## tetragonal Co$_5$BSi$_2$ in I4/mcm, (1 0 1) facet, 7.7 Å thick layer
GGA-PBEsol results
magnetic moment per atom: 0.43 μB per atom

## rhombohedral La$_2$S$_3$ in R$\bar{3}$c
GGA-PBEsol results
G$_{VRH}$: 17.01 GPa
VRH Young's modulus: 46.47 GPa
single-crystal elastic constant C11: 99.34 GPa
single-crystal elastic constant C12: 65.84 GPa
single-crystal elastic constant C13: 43.18 GPa
single-crystal elastic constant C33: 57.12 GPa

## Y3Rh9Sn3Si2 in P-62m, neutral Si vacancy, 34-atom cell
GGA-PBEsol results
DOS near E$_F$ (about ±0.4 eV): 0.416 states/eV per atom

## rhombohedral TaZr$_3$Te$_8$ in R$\bar{3}$m, neutral zirconium vacancy (VZr), 24-atom supercell, referenced to the pure elements
MS-PBEl results
remark: doubtful: it includes the strain energy of another functional's geometry
E$_f$: 4.46 eV

## tetragonal Ga$_2$AuPt$_2$ in P4/mbm, (1 0 0) facet, 3.7 Å thick layer
GGA-PBEsol results
surface energy per unit area: 1.56 J/m^2

## orthorhombic Al$_4$GaPAs$_4$ in Imm2, (1 0 0) facet, 4.0 Å thick layer
PET-MAD-S 1.6 (machine-learned potential) results
surface energy per unit area: 0.68 J/m^2

## stannite-type SnCdCu$_2$Se$_4$, scandium-for-tin substitution (ScSn), 1 in every 4 substituted
SevenNet-l3i5 (machine-learned potential) results
ΔE$_{sub}$: -2.26 eV

## tetragonal GaNiRuV in I$\bar{4}$m2, iron-for-nickel substitution (Fe$_{Ni}$), 1 in every 8 substituted
GGA-PBEsol results
ΔE$_{sub}$: 0.18 eV

## SnGe3SSe3 in Pm
r²SCAN results
V/N: 24.3 Å3/atom

## monoclinic ZnSrF$_4$ in C2/c, lutetium-for-strontium substitution (LuSr), 1 in every 4 substituted
HSE results
calculated maximum gap around the Fermi energy: 5.840 eV
calculated highest occupied to lowest unoccupied eigenvalue gap: 0.457 eV
net μ$_{spin}$ per cell: 1 Bohr magnetons
maximum spin magnetic moment on a single atom: 0.358 Bohr magnetons

## tetragonal Al$_2$CuPt$_3$ in P4/mmm, (1 1 0) facet, 6.0 Å thick layer
HSE results
calculated E$_{gap}$: 0.00 eV

## tetragonal Cu$_3$Ag$_7$ in P4/mmm, (1 0 1) facet, 8.4 Å thick layer
r²SCAN results
surface energy per unit area: 1.25 J/m^2

## wurtzite BeO, germanium-for-oxygen substitution (GeO), 1 in every 24 substituted
r²SCAN results
net μ$_{spin}$ per cell: 1.999 Bohr magnetons

## D03 Mn$_3$Si, nickel-for-silicon substitution (NiSi), 1 in every 8 substituted
PBEsol+DMFT results
largest persistent d-electron local moment in the paramagnet: 2.749 Bohr magnetons
max. instantaneous d moment: 3.095 Bohr magnetons

## tetragonal Ru$_4$VTa$_2$Sc in P4/mmm
HSE results
DOS near E$_F$ (about ±0.4 eV): 0.112 states/eV per atom
near-E$_F$ spin polarization: -21.31 %
maximum spin magnetic moment on a single atom: 1.811 Bohr magnetons

## monoclinic In$_2$Tl$_3$I$_5$ in C2/m, (1 1 0) facet, 9.2 Å thick layer
HISS results
valence band maximum below the vacuum level: 5.76 eV